Relaxed structures from a DFT study of Ag at the (21-31) twin boundary in hcp Ru

They can include metastable forms and reference structures, such as a clean host or a free molecule. Learned potentials proposed many of the starting structures, and made any amorphous part.

A periodic cell (AgRu167), relaxed in r2SCAN with the first 24 atoms held:
168
Lattice="8.6692 6.1701 0 -6.474 6.1701 0 0 0 24.8674" pbc="T T T"
Ru -2.416 6.273 0.571
Ru 2.632 6.273 0.571
Ru 7.68 6.273 0.571
Ru -1.919 2.56 0.914
Ru 3.129 2.56 0.914
Ru 1.702 8.73 0.914
Ru -0.534 4.715 1.592
Ru 4.514 4.715 1.592
Ru 3.087 10.885 1.592
Ru 0.551 2.303 1.689
Ru -0.875 8.473 1.689
Ru 4.173 8.473 1.689
Ru -2.361 2.955 23.524
Ru 2.687 2.955 23.524
Ru -3.431 5.287 23.465
Ru 1.617 5.287 23.465
Ru 6.665 5.287 23.465
Ru 1.261 9.125 23.524
Ru 0.234 3.251 24.295
Ru -1.192 9.421 24.295
Ru 3.856 9.421 24.295
Ru -5.105 6.892 24.648
Ru -0.057 6.892 24.648
Ru 4.99 6.892 24.648
Ru -3.019 4.412 2.4
Ru 2.029 4.412 2.398
Ru 0.603 10.582 2.4
Ru -4.119 6.793 2.51
Ru 0.929 6.792 2.511
Ru 5.977 6.792 2.51
Ru -0.164 0.362 3.259
Ru -1.591 6.532 3.256
Ru 3.458 6.531 3.256
Ru -1.248 2.757 3.477
Ru 3.798 2.756 3.473
Ru 2.374 8.927 3.475
Ru 1.269 2.464 4.158
Ru 0.177 4.866 4.248
Ru -0.155 8.634 4.155
Ru 4.893 8.634 4.157
Ru -4.868 4.867 4.255
Ru 5.227 4.867 4.253
Ru -2.346 4.579 4.99
Ru 2.699 4.578 4.987
Ru 1.277 10.75 4.988
Ru -3.413 6.974 5.132
Ru 1.634 6.975 5.129
Ru 6.684 6.976 5.135
Ru 4.156 6.686 5.848
Ru 0.536 0.515 5.854
Ru -0.891 6.681 5.853
Ru -0.541 2.937 6.018
Ru -1.968 9.104 6.013
Ru 3.083 9.107 6.013
Ru 1.988 2.624 6.729
Ru 0.563 8.795 6.724
Ru 5.61 8.797 6.732
Ru -4.143 5.045 6.878
Ru 0.907 5.046 6.89
Ru 5.954 5.045 6.873
Ru -1.623 4.758 7.629
Ru 3.434 4.756 7.612
Ru 2.007 10.927 7.627
Ru -2.682 7.151 7.75
Ru 2.374 7.151 7.754
Ru 7.423 7.152 7.757
Ru -5.208 6.855 8.477
Ru -0.176 6.869 8.462
Ru 4.898 6.857 8.458
Ru 0.176 3.098 8.593
Ru -1.248 9.271 8.58
Ru 3.795 9.26 8.598
Ru -2.323 2.807 9.282
Ru 2.723 2.818 9.278
Ru 1.293 8.99 9.271
Ru -3.456 5.187 9.527
Ru 1.577 5.199 9.46
Ru 6.644 5.201 9.516
Ru 4.124 4.897 10.201
Ru -0.929 4.898 10.251
Ru -1.996 7.284 10.329
Ru 3.074 7.317 10.312
Ru 2.677 11.079 10.256
Ru -0.552 1.132 10.364
Ru -4.487 7.067 11.03
Ru 0.498 7.089 11.03
Ru 5.594 7.053 11.027
Ru 0.924 3.236 11.102
Ru -0.508 9.429 11.072
Ru 4.537 9.404 11.085
Ru 3.426 2.904 11.843
Ru -1.687 2.924 11.867
Ru 1.939 9.093 11.867
Ru -2.795 5.466 12.217
Ru 7.301 5.46 12.217
Ag 2.234 5.523 12.251
Ru -5.472 6.064 13.014
Ru -0.434 6.102 13.002
Ru 4.725 6.05 13.075
Ru 4.14 9.776 13.35
Ru 0.502 3.55 13.358
Ru -0.891 9.749 13.358
Ru -0.88 1.464 14.044
Ru -2.295 7.611 14.046
Ru 3.13 3.849 14.131
Ru -1.957 3.876 14.126
Ru 2.762 7.663 14.086
Ru 1.674 10.049 14.132
Ru 1.608 1.753 14.844
Ru 0.189 7.92 14.862
Ru 5.239 7.925 14.86
Ru -3.768 5.545 14.956
Ru 1.261 5.522 14.984
Ru 6.339 5.541 14.98
Ru -1.262 5.808 15.718
Ru 3.789 5.805 15.705
Ru 2.375 11.98 15.71
Ru -0.168 3.418 15.93
Ru -1.587 9.578 15.931
Ru 3.456 9.574 15.92
Ru -2.691 3.707 16.605
Ru 2.365 3.706 16.602
Ru 0.932 9.878 16.603
Ru -3.025 7.474 16.706
Ru 2.027 7.47 16.715
Ru 7.074 7.473 16.711
Ru 0.927 1.594 17.44
Ru -0.499 7.762 17.445
Ru 4.548 7.762 17.441
Ru -4.482 5.369 17.586
Ru 0.57 5.365 17.577
Ru 5.613 5.366 17.584
Ru -1.957 5.659 18.301
Ru 3.091 5.656 18.306
Ru 1.664 11.828 18.302
Ru -0.882 3.238 18.466
Ru 4.166 3.239 18.468
Ru 2.741 9.411 18.466
Ru -3.414 3.551 19.177
Ru 1.634 3.551 19.175
Ru 0.208 9.719 19.177
Ru -3.757 7.302 19.325
Ru 1.29 7.302 19.329
Ru 6.339 7.303 19.327
Ru 0.19 1.416 20.076
Ru -1.237 7.586 20.076
Ru 3.811 7.586 20.076
Ru -5.231 5.195 20.202
Ru -0.184 5.195 20.206
Ru 4.865 5.195 20.205
Ru -2.7 5.49 20.921
Ru 2.348 5.489 20.919
Ru 7.397 5.49 20.919
Ru -1.612 3.073 21.038
Ru 3.435 3.072 21.039
Ru 2.009 9.242 21.038
Ru 0.884 3.369 21.723
Ru -0.542 9.539 21.723
Ru 4.506 9.54 21.721
Ru -4.454 7.16 21.974
Ru 0.594 7.159 21.973
Ru 5.641 7.16 21.973
Ru -0.498 1.276 22.701
Ru -1.923 7.445 22.704
Ru 3.124 7.446 22.703
Ru -0.887 5.059 22.801
Ru 4.161 5.059 22.801
Ru 2.735 11.23 22.801

A periodic cell (AgRu167), relaxed in r2SCAN with the first 24 atoms held:
168
Lattice="8.6692 6.1701 0 -6.474 6.1701 0 0 0 24.8674" pbc="T T T"
Ru -2.416 6.273 0.571
Ru 2.632 6.273 0.571
Ru 7.68 6.273 0.571
Ru -1.919 2.56 0.914
Ru 3.129 2.56 0.914
Ru 1.702 8.73 0.914
Ru -0.534 4.715 1.592
Ru 4.514 4.715 1.592
Ru 3.087 10.885 1.592
Ru 0.551 2.303 1.689
Ru -0.875 8.473 1.689
Ru 4.173 8.473 1.689
Ru -2.361 2.955 23.524
Ru 2.687 2.955 23.524
Ru -3.431 5.287 23.465
Ru 1.617 5.287 23.465
Ru 6.665 5.287 23.465
Ru 1.261 9.125 23.524
Ru 0.234 3.251 24.295
Ru -1.192 9.421 24.295
Ru 3.856 9.421 24.295
Ru -5.105 6.892 24.648
Ru -0.057 6.892 24.648
Ru 4.99 6.892 24.648
Ru -3.017 4.414 2.4
Ru 2.031 4.414 2.398
Ru 0.604 10.584 2.4
Ru -4.116 6.794 2.51
Ru 0.932 6.794 2.508
Ru 5.98 6.794 2.51
Ru -0.16 0.364 3.259
Ru -1.587 6.534 3.257
Ru 3.461 6.534 3.258
Ru -1.245 2.76 3.474
Ru 3.804 2.761 3.475
Ru 2.377 8.931 3.474
Ru 1.276 2.466 4.158
Ru -0.15 8.638 4.157
Ru 4.898 8.638 4.157
Ru -4.862 4.872 4.254
Ru 0.185 4.871 4.252
Ru 5.233 4.872 4.256
Ru -2.34 4.583 4.987
Ru 2.708 4.583 4.989
Ru 1.281 10.754 4.99
Ru -3.405 6.98 5.134
Ru 1.642 6.981 5.133
Ru 6.69 6.979 5.134
Ru -0.884 6.69 5.848
Ru 0.543 0.521 5.851
Ru 4.165 6.69 5.854
Ru -0.532 2.942 6.017
Ru -1.959 9.111 6.017
Ru 3.089 9.113 6.016
Ru 1.998 2.63 6.729
Ru 0.571 8.804 6.727
Ru 5.619 8.802 6.728
Ru 0.913 5.049 6.872
Ru 5.964 5.048 6.877
Ru -4.134 5.053 6.876
Ru -1.609 4.768 7.625
Ru 3.44 4.765 7.621
Ru 2.013 10.941 7.621
Ru 2.385 7.162 7.748
Ru -2.664 7.161 7.757
Ru 7.43 7.16 7.754
Ru -5.199 6.868 8.471
Ru -0.149 6.864 8.463
Ru 4.904 6.867 8.469
Ru 0.186 3.11 8.589
Ru -1.243 9.281 8.596
Ru 3.811 9.288 8.587
Ru -2.311 2.818 9.274
Ru 2.728 2.82 9.286
Ru 1.317 8.99 9.283
Ru -3.444 5.202 9.519
Ru 1.613 5.192 9.502
Ru 6.653 5.201 9.53
Ru -0.926 4.928 10.23
Ru 4.117 4.92 10.255
Ru 3.102 7.305 10.335
Ru 2.692 11.09 10.256
Ru -0.544 1.133 10.354
Ru -1.966 7.303 10.351
Ru 0.614 7.102 10.941
Ru -4.491 7.089 11.015
Ru 5.621 7.078 11.032
Ru 0.918 3.271 11.082
Ru -0.5 9.41 11.085
Ru 4.555 9.416 11.072
Ru 3.374 2.936 11.864
Ru -1.656 2.95 11.863
Ru 1.967 9.1 11.856
Ru -2.932 5.443 12.222
Ru 2.28 5.488 12.155
Ru 7.291 5.454 12.213
Ru -5.49 6.033 13.007
Ag -0.458 5.98 13.002
Ru 4.627 6.063 13.014
Ru 0.605 3.46 13.391
Ru 4.124 9.739 13.36
Ru -0.916 9.761 13.36
Ru -0.901 1.433 14.038
Ru 2.712 7.601 14.035
Ru -2.364 7.652 14.041
Ru -1.957 3.841 14.118
Ru 3.096 3.887 14.119
Ru 1.656 10.023 14.123
Ru 1.597 1.714 14.863
Ru -3.772 5.521 14.941
Ru 0.161 7.939 14.889
Ru 5.213 7.916 14.853
Ru 1.299 5.495 14.989
Ru 6.31 5.532 14.959
Ru -1.269 5.797 15.726
Ru 3.787 5.811 15.712
Ru 2.362 11.966 15.698
Ru -0.181 3.406 15.932
Ru -1.616 9.588 15.931
Ru 3.442 9.574 15.924
Ru -2.702 3.696 16.603
Ru 2.346 3.7 16.607
Ru 0.915 9.85 16.597
Ru -3.042 7.469 16.71
Ru 2.02 7.466 16.715
Ru 7.06 7.463 16.703
Ru 0.913 1.585 17.447
Ru -0.505 7.753 17.44
Ru 4.537 7.758 17.443
Ru -4.496 5.359 17.581
Ru 0.556 5.357 17.586
Ru 5.606 5.361 17.581
Ru -1.969 5.654 18.291
Ru 3.077 5.654 18.304
Ru 1.652 11.821 18.301
Ru -0.891 3.231 18.466
Ru 4.156 3.232 18.468
Ru 2.728 9.404 18.464
Ru -3.423 3.545 19.176
Ru 1.625 3.543 19.176
Ru 0.2 9.714 19.178
Ru -3.763 7.296 19.325
Ru 1.282 7.297 19.33
Ru 6.331 7.297 19.326
Ru 0.182 1.412 20.076
Ru -1.245 7.582 20.077
Ru 3.805 7.583 20.075
Ru -5.237 5.192 20.2
Ru -0.191 5.189 20.202
Ru 4.86 5.19 20.204
Ru -2.706 5.486 20.922
Ru 2.343 5.486 20.92
Ru 7.392 5.486 20.917
Ru -1.619 3.071 21.039
Ru 3.43 3.069 21.04
Ru 2.004 9.239 21.038
Ru 0.88 3.366 21.724
Ru -0.546 9.536 21.723
Ru 4.502 9.538 21.721
Ru -4.459 7.159 21.975
Ru 0.59 7.158 21.975
Ru 5.637 7.158 21.973
Ru -0.501 1.275 22.702
Ru -1.927 7.444 22.703
Ru 3.121 7.444 22.704
Ru -0.888 5.058 22.801
Ru 4.16 5.058 22.8
Ru 2.733 11.229 22.801

A periodic cell (AgRu167), relaxed in r2SCAN with the first 24 atoms held:
168
Lattice="8.6692 6.1701 0 -6.474 6.1701 0 0 0 24.8674" pbc="T T T"
Ru -2.416 6.273 0.571
Ru 2.632 6.273 0.571
Ru 7.68 6.273 0.571
Ru -1.919 2.56 0.914
Ru 3.129 2.56 0.914
Ru 1.702 8.73 0.914
Ru -0.534 4.715 1.592
Ru 4.514 4.715 1.592
Ru 3.087 10.885 1.592
Ru 0.551 2.303 1.689
Ru -0.875 8.473 1.689
Ru 4.173 8.473 1.689
Ru -2.361 2.955 23.524
Ru 2.687 2.955 23.524
Ru -3.431 5.287 23.465
Ru 1.617 5.287 23.465
Ru 6.665 5.287 23.465
Ru 1.261 9.125 23.524
Ru 0.234 3.251 24.295
Ru -1.192 9.421 24.295
Ru 3.856 9.421 24.295
Ru -5.105 6.892 24.648
Ru -0.057 6.892 24.648
Ru 4.99 6.892 24.648
Ru -3.016 4.411 2.401
Ru 2.031 4.411 2.401
Ru 0.605 10.581 2.401
Ru -4.115 6.792 2.51
Ru 0.933 6.793 2.511
Ru 5.98 6.793 2.511
Ru -0.159 0.361 3.26
Ru -1.586 6.531 3.26
Ru 3.462 6.531 3.26
Ru -1.243 2.757 3.475
Ru 3.805 2.757 3.476
Ru 2.378 8.927 3.476
Ru 1.276 2.462 4.158
Ru -0.149 8.633 4.159
Ru 4.899 8.633 4.159
Ru -4.861 4.867 4.256
Ru 0.187 4.867 4.256
Ru 5.234 4.867 4.256
Ru -2.338 4.577 4.991
Ru 2.71 4.578 4.991
Ru 1.283 10.748 4.992
Ru -3.404 6.974 5.135
Ru 1.643 6.974 5.135
Ru 6.692 6.974 5.136
Ru 0.545 0.513 5.857
Ru -0.881 6.683 5.855
Ru 4.166 6.683 5.854
Ru -0.531 2.934 6.018
Ru -1.957 9.104 6.017
Ru 3.091 9.104 6.019
Ru 2 2.623 6.729
Ru 0.573 8.793 6.731
Ru 5.621 8.793 6.731
Ru -4.133 5.041 6.877
Ru 0.917 5.041 6.877
Ru 5.965 5.043 6.879
Ru -1.607 4.757 7.625
Ru 3.441 4.758 7.624
Ru 2.018 10.927 7.629
Ru 7.435 7.15 7.758
Ru -2.661 7.15 7.755
Ru 2.385 7.151 7.757
Ru -5.188 6.855 8.474
Ru -0.149 6.856 8.474
Ru 4.904 6.859 8.47
Ru 0.193 3.1 8.589
Ru -1.232 9.273 8.595
Ru 3.814 9.273 8.594
Ru -2.307 2.804 9.28
Ru 2.74 2.805 9.269
Ru 1.315 8.981 9.281
Ru -3.44 5.188 9.524
Ru 1.605 5.189 9.524
Ru 6.656 5.187 9.52
Ru -0.919 4.902 10.245
Ru 4.125 4.911 10.248
Ru 2.694 11.076 10.264
Ru -0.529 1.117 10.352
Ru -1.962 7.296 10.356
Ru 3.082 7.291 10.351
Ru -4.457 7.062 11.044
Ru 0.574 7.072 11.019
Ru 5.623 7.056 11.019
Ru 0.931 3.225 11.076
Ru -0.489 9.408 11.089
Ru 4.557 9.391 11.082
Ru 3.399 3.001 11.822
Ru -1.658 2.906 11.861
Ru 1.966 9.096 11.863
Ru -2.757 5.375 12.15
Ru 2.225 5.481 12.213
Ru 7.298 5.45 12.221
Ru -0.382 5.966 12.998
Ru -5.466 6.074 13.016
Ru 4.599 6.087 12.999
Ru 0.519 3.568 13.349
Ru 4.132 9.773 13.35
Ru -0.894 9.822 13.358
Ag -2.385 7.556 13.881
Ru -0.896 1.453 14.031
Ru 2.741 7.63 14.038
Ru -1.972 3.869 14.127
Ru 3.052 3.897 14.106
Ru 1.66 10.047 14.125
Ru 0.212 7.907 14.842
Ru 5.218 7.933 14.847
Ru 1.549 1.774 14.883
Ru -3.817 5.513 14.998
Ru 1.268 5.544 14.964
Ru 6.315 5.554 14.952
Ru -1.23 5.795 15.705
Ru 3.784 5.811 15.705
Ru 2.345 11.985 15.713
Ru -0.182 3.411 15.928
Ru -1.609 9.593 15.917
Ru 3.447 9.602 15.921
Ru -2.694 3.703 16.608
Ru 2.352 3.701 16.598
Ru 0.924 9.873 16.595
Ru -3.04 7.476 16.75
Ru 2.008 7.475 16.695
Ru 7.058 7.475 16.705
Ru 0.908 1.597 17.449
Ru -0.512 7.768 17.425
Ru 4.535 7.762 17.433
Ru -4.492 5.37 17.583
Ru 0.556 5.364 17.582
Ru 5.599 5.355 17.565
Ru -1.965 5.653 18.305
Ru 3.072 5.666 18.297
Ru 1.647 11.828 18.304
Ru -0.895 3.242 18.469
Ru 4.161 3.241 18.467
Ru 2.726 9.409 18.463
Ru -3.425 3.549 19.176
Ru 1.625 3.552 19.176
Ru 0.198 9.722 19.174
Ru -3.759 7.302 19.311
Ru 1.279 7.308 19.32
Ru 6.327 7.302 19.325
Ru 0.183 1.416 20.075
Ru -1.242 7.587 20.073
Ru 3.802 7.588 20.071
Ru -5.239 5.195 20.206
Ru -0.189 5.196 20.203
Ru 4.859 5.198 20.201
Ru -2.705 5.493 20.918
Ru 2.343 5.491 20.916
Ru 7.388 5.49 20.918
Ru -1.619 3.072 21.039
Ru 3.429 3.072 21.038
Ru 2.003 9.244 21.035
Ru 0.882 3.369 21.721
Ru -0.545 9.54 21.721
Ru 4.501 9.539 21.724
Ru -4.459 7.159 21.977
Ru 0.589 7.16 21.971
Ru 5.637 7.16 21.97
Ru -0.502 1.276 22.703
Ru -1.926 7.445 22.701
Ru 3.121 7.446 22.7
Ru -0.889 5.06 22.801
Ru 4.159 5.06 22.799
Ru 2.733 11.23 22.8

A periodic cell (AgRu167), relaxed in r2SCAN with the first 24 atoms held:
168
Lattice="8.6692 6.1701 0 -6.474 6.1701 0 0 0 24.8674" pbc="T T T"
Ru -2.416 6.273 0.571
Ru 2.632 6.273 0.571
Ru 7.68 6.273 0.571
Ru -1.919 2.56 0.914
Ru 3.129 2.56 0.914
Ru 1.702 8.73 0.914
Ru -0.534 4.715 1.592
Ru 4.514 4.715 1.592
Ru 3.087 10.885 1.592
Ru 0.551 2.303 1.689
Ru -0.875 8.473 1.689
Ru 4.173 8.473 1.689
Ru -2.361 2.955 23.524
Ru 2.687 2.955 23.524
Ru -3.431 5.287 23.465
Ru 1.617 5.287 23.465
Ru 6.665 5.287 23.465
Ru 1.261 9.125 23.524
Ru 0.234 3.251 24.295
Ru -1.192 9.421 24.295
Ru 3.856 9.421 24.295
Ru -5.105 6.892 24.648
Ru -0.057 6.892 24.648
Ru 4.99 6.892 24.648
Ru -3.018 4.409 2.398
Ru 2.032 4.409 2.401
Ru 0.604 10.578 2.4
Ru -4.117 6.789 2.509
Ru 0.931 6.789 2.51
Ru 5.979 6.789 2.51
Ru -0.161 0.357 3.258
Ru -1.587 6.527 3.258
Ru 3.46 6.527 3.26
Ru -1.247 2.751 3.474
Ru 3.802 2.751 3.477
Ru 2.376 8.921 3.477
Ru 1.274 2.456 4.154
Ru -0.152 8.627 4.16
Ru 4.895 8.624 4.16
Ru -4.864 4.86 4.251
Ru 0.185 4.86 4.255
Ru 5.232 4.861 4.256
Ru -2.34 4.57 4.988
Ru 2.708 4.571 4.99
Ru 1.281 10.742 4.99
Ru -3.407 6.968 5.132
Ru 1.642 6.967 5.136
Ru 6.686 6.966 5.134
Ru 0.54 0.504 5.849
Ru -0.884 6.675 5.852
Ru 4.164 6.676 5.857
Ru -0.533 2.925 6.019
Ru -1.959 9.094 6.02
Ru 3.086 9.094 6.018
Ru 1.999 2.613 6.739
Ru 0.566 8.784 6.734
Ru 5.616 8.784 6.727
Ru -4.136 5.029 6.871
Ru 0.915 5.032 6.878
Ru 5.96 5.03 6.88
Ru -1.61 4.746 7.62
Ru 3.437 4.74 7.631
Ru 2.008 10.914 7.624
Ru -2.662 7.14 7.749
Ru 7.424 7.137 7.748
Ru 2.374 7.142 7.759
Ru -5.201 6.844 8.459
Ru -0.143 6.839 8.466
Ru 4.896 6.83 8.489
Ru 0.181 3.095 8.586
Ru -1.242 9.252 8.605
Ru 3.81 9.256 8.592
Ru -2.31 2.794 9.274
Ru 2.716 2.789 9.259
Ru 1.313 8.964 9.28
Ru -3.441 5.166 9.508
Ru 1.603 5.174 9.54
Ru 6.662 5.177 9.53
Ru -0.93 4.882 10.248
Ru 4.129 4.93 10.217
Ru 2.7 11.077 10.241
Ru -0.552 1.112 10.344
Ru -1.937 7.244 10.303
Ru 3.073 7.29 10.355
Ru -4.518 6.99 10.991
Ru 0.567 7.065 11.041
Ru 5.615 7.05 11.032
Ru 0.89 3.22 11.086
Ru -0.46 9.402 11.103
Ru 4.561 9.394 11.084
Ru -1.668 2.914 11.868
Ag 3.414 2.871 11.876
Ru 1.997 9.104 11.856
Ru -2.808 5.444 12.203
Ru 7.32 5.479 12.217
Ru 2.23 5.514 12.258
Ru -5.466 6.079 13.021
Ru -0.453 6.079 13.017
Ru 4.611 6.072 13.015
Ru 0.504 3.629 13.339
Ru -0.88 9.79 13.356
Ru 4.122 9.788 13.36
Ru -0.88 1.469 14.037
Ru 2.737 7.639 14.035
Ru -1.973 3.882 14.123
Ru -2.301 7.622 14.11
Ru 1.651 10.056 14.122
Ru 3.087 3.909 14.16
Ru 1.602 1.778 14.844
Ru 5.217 7.939 14.847
Ru 0.181 7.938 14.855
Ru -3.78 5.562 14.961
Ru 1.26 5.564 14.954
Ru 6.321 5.567 14.952
Ru -1.264 5.816 15.714
Ru 3.791 5.817 15.713
Ru 2.364 11.992 15.709
Ru -0.176 3.428 15.916
Ru -1.594 9.594 15.925
Ru 3.445 9.595 15.922
Ru -2.696 3.719 16.6
Ru 2.354 3.731 16.6
Ru 0.926 9.893 16.602
Ru -3.032 7.484 16.705
Ru 2.017 7.489 16.702
Ru 7.065 7.487 16.7
Ru 0.921 1.61 17.437
Ru -0.507 7.777 17.439
Ru 4.541 7.776 17.438
Ru -4.49 5.38 17.583
Ru 0.557 5.378 17.586
Ru 5.607 5.383 17.585
Ru -1.966 5.668 18.304
Ru 3.083 5.67 18.302
Ru 1.657 11.84 18.299
Ru -0.888 3.249 18.464
Ru 4.159 3.247 18.466
Ru 2.733 9.419 18.465
Ru -3.42 3.56 19.175
Ru 1.628 3.558 19.177
Ru 0.202 9.73 19.175
Ru -3.765 7.312 19.329
Ru 1.285 7.312 19.325
Ru 6.333 7.312 19.324
Ru 0.184 1.424 20.073
Ru -1.243 7.593 20.074
Ru 3.806 7.594 20.073
Ru -5.235 5.202 20.201
Ru -0.187 5.201 20.201
Ru 4.86 5.202 20.201
Ru -2.703 5.495 20.919
Ru 2.345 5.495 20.918
Ru 7.392 5.496 20.918
Ru -1.616 3.078 21.038
Ru 3.433 3.079 21.038
Ru 2.006 9.249 21.038
Ru 0.882 3.375 21.723
Ru -0.544 9.545 21.722
Ru 4.503 9.545 21.721
Ru -4.457 7.164 21.973
Ru 0.591 7.163 21.972
Ru 5.639 7.164 21.972
Ru -0.5 1.278 22.701
Ru -1.925 7.448 22.702
Ru 3.122 7.448 22.701
Ru -0.888 5.062 22.802
Ru 4.16 5.062 22.8
Ru 2.734 11.232 22.801

A periodic cell (AgRu167), relaxed in r2SCAN with the first 24 atoms held:
168
Lattice="8.6692 6.1701 0 -6.474 6.1701 0 0 0 24.8674" pbc="T T T"
Ru -2.416 6.273 0.571
Ru 2.632 6.273 0.571
Ru 7.68 6.273 0.571
Ru -1.919 2.56 0.914
Ru 3.129 2.56 0.914
Ru 1.702 8.73 0.914
Ru -0.534 4.715 1.592
Ru 4.514 4.715 1.592
Ru 3.087 10.885 1.592
Ru 0.551 2.303 1.689
Ru -0.875 8.473 1.689
Ru 4.173 8.473 1.689
Ru -2.361 2.955 23.524
Ru 2.687 2.955 23.524
Ru -3.431 5.287 23.465
Ru 1.617 5.287 23.465
Ru 6.665 5.287 23.465
Ru 1.261 9.125 23.524
Ru 0.234 3.251 24.295
Ru -1.192 9.421 24.295
Ru 3.856 9.421 24.295
Ru -5.105 6.892 24.648
Ru -0.057 6.892 24.648
Ru 4.99 6.892 24.648
Ru -3.015 4.409 2.401
Ru 2.033 4.409 2.402
Ru 0.605 10.579 2.403
Ru -4.114 6.789 2.512
Ru 0.934 6.792 2.512
Ru 5.979 6.791 2.509
Ru -0.161 0.358 3.257
Ru -1.585 6.528 3.257
Ru 3.464 6.529 3.261
Ru -1.243 2.756 3.476
Ru 3.807 2.753 3.479
Ru 2.378 8.924 3.478
Ru 1.28 2.461 4.156
Ru -0.146 8.631 4.161
Ru 4.899 8.628 4.156
Ru -4.859 4.863 4.255
Ru 0.191 4.865 4.258
Ru 5.234 4.862 4.258
Ru -2.331 4.571 5.01
Ru 2.711 4.575 4.996
Ru 1.285 10.744 4.99
Ru -3.4 6.969 5.133
Ru 1.644 6.97 5.138
Ru 6.691 6.967 5.132
Ru 0.545 0.506 5.855
Ru -0.875 6.679 5.859
Ru 4.165 6.678 5.854
Ru -0.525 2.919 6.013
Ru -1.959 9.103 6.022
Ru 3.088 9.098 6.016
Ru 2.008 2.611 6.728
Ru 0.574 8.772 6.746
Ru 5.623 8.787 6.731
Ru -4.133 5.036 6.882
Ru 0.914 5.033 6.886
Ru 5.967 5.035 6.88
Ru -1.606 4.736 7.582
Ru 3.443 4.753 7.628
Ru 2.017 10.918 7.628
Ru -2.653 7.137 7.765
Ru 2.395 7.144 7.762
Ru 7.436 7.139 7.75
Ru -5.196 6.848 8.459
Ru -0.131 6.86 8.473
Ru 4.907 6.865 8.476
Ru 0.229 3.065 8.582
Ru -1.231 9.265 8.6
Ru 3.813 9.272 8.599
Ru -2.326 2.778 9.267
Ru 2.745 2.807 9.278
Ru 1.315 8.971 9.286
Ru -3.487 5.207 9.515
Ru 1.667 5.165 9.534
Ru 6.653 5.186 9.524
Ru -0.539 1.113 10.345
Ag -0.932 4.922 10.346
Ru 4.124 4.902 10.267
Ru 2.693 11.073 10.26
Ru -2.011 7.337 10.357
Ru 3.091 7.294 10.37
Ru -4.483 7.052 11.034
Ru 5.619 7.054 11.024
Ru 0.945 3.175 11.096
Ru 0.596 7.095 11.062
Ru -0.495 9.415 11.1
Ru 4.573 9.411 11.08
Ru -1.671 2.864 11.902
Ru 3.381 2.919 11.871
Ru 1.972 9.116 11.857
Ru 2.25 5.456 12.21
Ru 7.297 5.467 12.215
Ru -2.877 5.511 12.323
Ru -5.487 6.055 13.031
Ru -0.452 6.118 13.011
Ru 4.608 6.067 13.007
Ru 0.484 3.632 13.354
Ru -0.926 9.785 13.358
Ru 4.127 9.779 13.358
Ru -0.898 1.469 14.04
Ru 2.728 7.63 14.025
Ru -1.971 3.879 14.134
Ru 3.067 3.881 14.124
Ru -2.318 7.653 14.054
Ru 1.651 10.047 14.124
Ru 1.589 1.765 14.838
Ru 5.213 7.933 14.847
Ru 1.259 5.561 14.947
Ru 0.165 7.94 14.851
Ru -3.782 5.555 14.955
Ru 6.313 5.556 14.951
Ru -1.263 5.82 15.712
Ru 3.781 5.819 15.7
Ru 2.356 11.988 15.703
Ru -0.178 3.423 15.918
Ru -1.609 9.596 15.921
Ru 3.441 9.592 15.919
Ru -2.702 3.718 16.6
Ru 2.344 3.721 16.599
Ru 0.92 9.889 16.6
Ru -3.04 7.485 16.703
Ru 2.01 7.484 16.697
Ru 7.057 7.482 16.702
Ru 0.913 1.602 17.434
Ru -0.514 7.773 17.438
Ru 4.534 7.773 17.435
Ru -4.498 5.375 17.586
Ru 0.553 5.377 17.581
Ru 5.601 5.378 17.579
Ru -1.971 5.667 18.297
Ru 3.078 5.667 18.297
Ru 1.65 11.836 18.299
Ru -0.893 3.245 18.463
Ru 4.153 3.247 18.463
Ru 2.728 9.416 18.462
Ru -3.425 3.556 19.175
Ru 1.623 3.556 19.173
Ru 0.197 9.728 19.173
Ru -3.767 7.309 19.324
Ru 1.281 7.31 19.322
Ru 6.328 7.31 19.322
Ru 0.18 1.423 20.073
Ru -1.246 7.593 20.072
Ru 3.803 7.593 20.071
Ru -5.238 5.201 20.2
Ru -0.191 5.2 20.199
Ru 4.857 5.201 20.2
Ru -2.706 5.494 20.917
Ru 2.342 5.494 20.916
Ru 7.39 5.495 20.916
Ru -1.618 3.078 21.036
Ru 3.429 3.078 21.036
Ru 2.003 9.247 21.037
Ru 0.88 3.373 21.721
Ru -0.546 9.543 21.72
Ru 4.502 9.543 21.72
Ru -4.459 7.163 21.972
Ru 0.589 7.163 21.971
Ru 5.637 7.162 21.972
Ru -0.5 1.278 22.7
Ru -1.927 7.447 22.7
Ru 3.12 7.447 22.7
Ru -0.888 5.061 22.799
Ru 4.159 5.062 22.799
Ru 2.733 11.232 22.8
